Formula	Case	Method	Remark	Result
H2O* + Cl* -> HCl* + OH* on W (110)	-	optB88-vdW//rev-vdW-DF2	not checked against measurements	reaction energy E_rxn, non-interacting separate adsorbates 1.01 eV
Cl on O's site in amorphous In-Ga-Zn oxide (In:Ga:Zn = 1:1:4)	at an O site originally bonded to Zn at 1.94 Å, Zn at 1.99 Å, Zn at 2.01 Å, Zn at 2.02 Å	HSE06 (relaxed in HSE06)	a learned potential made the glass; not checked against measurements; one site in one model; may include the glass's own relaxation	(+/-) charge transition level below the CBM -0.83 eV
In-Ga-Zn oxide (amorphous, 2:1:1 metal atomic ratio)	O atom (bonded to 1 In, 1 Ga and 2 Zn at 1.87 to 2.18 Å), quenched structure 1, no defects	r2SCAN with semicore states	such values missed their lab check; a learned potential made the glass	C_Q (e²qQ/h) of ¹⁷O -1.89 MHz
S-doped SnO2 (P42/mnm, 3.12% of O sites substituted, 1.7×10²¹ cm⁻³)	periodic array of neutral dopants, at the undoped r2SCAN lattice, site symmetry m, no spin-orbit coupling	LAK on r2SCAN geometries	not checked against measurements; another form is close in energy, and other methods may prefer it; the valence band edge is ill-defined	calculated average energy of the dopant-induced band in the gap above Ev 0.31 eV; calculated in-gap impurity band minimum (energy above the VBM) 0.28 eV; calculated high-energy edge of the impurity band in the forbidden gap, measured from the top of the valence band 0.36 eV; in-gap impurity band (IB) occupancy 100 %; projection of the in-gap impurity band onto the S atom 45 %; proportion of the impurity-induced gap states on the sulfur atom's nearest neighbours 3 %
SiO2/4H-SiC(1-100)	O atom (bonded to 2 Si at 1.63 to 1.65 Å with an angle of 124°; 0.3 Å into the amorphous SiO2 from the interface) in a stack	HSE06	one small model of the interface	ground-state O partial charge from intrinsic atomic orbitals -0.88 e
isolated neutral Co–Rh diatomic system	lowest-energy state found, zero impact parameter, as a function of c.m. collision energy	scalar-relativistic ωB97M-V	not checked against measurements	distance of closest approach at 1 eV 1.720 Å; distance of closest approach at 3 eV 1.634 Å; distance of closest approach at 10 eV 1.456 Å; distance of closest approach at 30 eV 1.256 Å; distance of closest approach at 100 eV 1.019 Å; distance of closest approach at 300 eV 0.807 Å
the 180° domain wall on (10-10) in wurtzite Al0.574Mg0.213Zr0.213N	the zigzag inversion boundary IDB*, one random arrangement of 216 sites	r2SCAN on r2SCAN+rVV10 geometries	not checked against measurements	EDW 172 mJ/m²
alpha-tantalum metal	complex formed by substitutional Mg and a monovacancy, lowest-energy state along the hop path	r²SCAN	a rival form or path lies close; the same calculation in PBEsol missed its lab check	Ω_rel -6.4 Å³